First-principles data

1. interstitial molecular N₂ in amorphous InGaZnO₄, at a site beside a void where it rests at charge 0 as an N2 molecule, with N bonded to In at 2.54 Å, and N bonded to no metal, Fermi level at the conduction band minimum, against N2 gas: r2SCAN meta-GGA (remark: a learned potential made the glass; not checked against measurements; without dispersion; one site in one model) formation energy (charge 0) 1.19 eV
2. CH3NH adsorbed on Ru(0001): r2SCAN+rVV10//rev-vdW-DF2 (remark: the same calculation in rev-vdW-DF2 missed its lab check) formation energy (against CH4(g), NH3(g) and H2(g)) 0.10 eV
3. adsorbed SiHCl₂ on Rh(111): rev-vdW-DF2 (remark: this method missed its lab check) formation energy (against HCl(g), SiH4(g) and H2(g)) -3.35 eV
4. P atom adsorbed on the Si-terminated CoSi₂(111) surface: RPBE//rev-vdW-DF2 (remark: the same calculation in rev-vdW-DF2 missed its lab check) formation energy (against PH3(g) and H2(g)) -0.34 eV
5. Zn(iPr-amd) adsorbed on Cu(111), iPr-amd: N,N'-diisopropylacetamidinate: rev-vdW-DF2 (remark: this method missed its lab check) formation energy (against Zn(s), CH4(g), NH3(g) and H2(g)) 5.65 eV
6. Mo(CO) adsorbed on Si-terminated Mo3Si(110): r2SCAN+rVV10//rev-vdW-DF2 (remark: the same calculation in rev-vdW-DF2 missed its lab check) formation energy (against Mo(s), CH4(g), H2O(g) and H2(g)) 2.48 eV
7. cyclo-C(CCH₃)CCCHCH_ads at the Ni/Si-terminated NiSi(111) surface: optB88-vdW//rev-vdW-DF2 (remark: the same calculation in rev-vdW-DF2 missed its lab check) formation energy (against CH4(g) and H2(g)) 7.10 eV
8. adsorbed CHCHC(CHC)CHC on Co(0001): r2SCAN+rVV10//rev-vdW-DF2 (remark: the same calculation in rev-vdW-DF2 missed its lab check; its magnetic state may differ from rev-vdW-DF2's) formation energy (against CH4(g) and H2(g)) 9.28 eV
9. amorphous Ni₅₀Zr₅₀ with one nickel atom removed, mean over sites: PBEsol on r2SCAN geometries (remark: not checked against measurements; a learned potential made the glass; only 2 sites gave a value; sites were chosen for an easy hop of the host's atom) formation energy (against bulk Ni) 1.52 eV
10. MoH₂–MoSi₂(110) adsorption system (tetragonal substrate, molybdenum/silicon surface termination): r2SCAN+rVV10//rev-vdW-DF2 (remark: the same calculation in rev-vdW-DF2 missed its lab check) formation energy (against Mo(s) and H2(g)) 0.26 eV
11. substitutional F on the O site in amorphous In-Zn-O (In:Zn = 1:2), at an O site originally bonded to Zn at 1.88 Å, In at 2.03 Å, In at 2.05 Å, Fermi level at the conduction band minimum, against ½F2 and ½O2: HSE06 hybrid DFT (remark: a learned potential made the glass; not checked against measurements; one site in one model) formation energy (charge +1) -0.87 eV, formation energy (charge -1) 0.02 eV
12. CH₃CHOH adsorbed on Mo(110) with an F precoverage of 10.7 nm⁻², 1.12 nm² cell: r2SCAN+rVV10//rev-vdW-DF2 (remark: the same calculation in rev-vdW-DF2 missed its lab check on clean surfaces; the layer rearranges into a higher form than its reference, and a lower one may exist; the layer has a lower arrangement that the search missed) formation energy (against CH4(g), H2O(g) and H2(g)) 1.21 eV, change in adsorption energy from the clean surface (positive if weaker) 0.18 eV